First-principles data

compound  system  method  remark  result
hexagonal La$_2$O$_3$  F$_{i}$ migration, path: the lowest for long-range travel within one plane, charge -1  DFT (PBEsol)  not checked against measurements  lowest principal value of the elastic dipole difference, saddle point minus orientation-averaged ground state (positive = expansive) 5.0 eV; ΔP$_2$ (ΔP$_1$ ≤ ΔP$_2$ ≤ ΔP$_3$), principal values of the saddle-point elastic dipole minus the orientation-averaged ground-state dipole, positive = expansive 10.6 eV; largest principal value of the saddle-point elastic dipole tensor relative to the orientationally averaged ground-state dipole tensor (positive for lattice expansion) 20.9 eV
a-SiO$_2$ (4.1 OH/nm²)  dicarbonyl(cyclopentadienyl)cobalt adsorbed, 1.45 nm² supercell  r2SCAN+rVV10  not checked against measurements; one patch of a glass that a learned potential made; the slab has a lower form  molecular adsorption energy, E(surface + molecule) − E(surface) − E(molecule) -0.98 eV
a-InGaZnO (In:Ga:Zn = 1:4:1)  O atom (neighbours Ga at 1.88 Å (which has 4 O), Ga at 1.94 Å (4 O), Ga at 2.15 Å (5 O); 2.92 Å from the defect) at an O vacancy (charge +1; the missing O was bonded to 3 In and 1 Ga; nearest metals Ga at 1.9 Å, In at 2.3 Å, In at 2.6 Å, In at 2.6 Å and Ga at 3.2 Å)  LAK on r2SCAN geometries  a learned potential made the glass; this form is never the stable one in HSE06  s-projected atomic spin population (PAW sphere) 0.007 electrons; on-site p spin magnetisation within the PAW radius 0.053 electrons
single gas-phase pair of neutral Ca and Sb atoms  lowest electronic state found, head-on collision, vs. center-of-mass energy  scalar-relativistic MP2  not checked against measurements  distance of closest approach at 1 eV 2.287 Å; distance of closest approach at 3 eV 2.087 Å; distance of closest approach at 10 eV 1.768 Å; distance of closest approach at 30 eV 1.464 Å; distance of closest approach at 100 eV 1.145 Å; distance of closest approach at 300 eV 0.856 Å